Formula & Space group & Case & Method & Result \\
\hline
MgRh$_5$ & R32 & pressurized to 6 GPa & r²SCAN+D3(BJ) & electronic DOS in a window of about ±0.2 eV centered on the Fermi energy 1.302 states/eV per atom \\
Hf$_2$VIn & P4/mmm & - & optB86b-vdW & average volume per atom 19.5 Å3/atom \\
RhCu$_2$Ga & P4/mmm & +1% strain applied along the [110] axis & GGA-PBEsol & electronic DOS in a window of about ±0.2 eV centered on the Fermi energy 0.234 states/eV per atom; Fermi velocity averaged over the Fermi surface 6.529 10⁵ m/s; strain energy per atom 1.002 meV/atom; uniaxial stress (tension positive) 2.475 GPa \\
PtAl$_4$Ge & P4/mmm & - & HSE12s & calculated energy band gap 0.00 eV \\